First-principles data

According to PBEsol ΔSCF on HSE06 geometries, a Hf atom (bonded to 6 O at 2.07 to 2.37 Å; 2.0 Å from the defect's centre; 4.2 Å into the monoclinic HfO2 from the interface) at an O vacancy (charge -2; 5.9 Å into the monoclinic HfO2 from the interface) in a stack of monoclinic HfO2(001) on amorphous SiO2 (remark: atoms' shifts narrowly missed their lab check; one small model of the interface; the frozen core made Hf's shifts 21% too large in test molecules) has a core-level Hf 4f binding-energy shift (relative to the mean line inside the monoclinic HfO2 without the defect) of -1.82 eV, an initial-state part of the Hf 4f shift (relative to the mean line inside the monoclinic HfO2 without the defect) of -1.03 eV and a final-state (screening) part of the Hf 4f shift (relative to the mean line inside the monoclinic HfO2 without the defect) of -0.79 eV.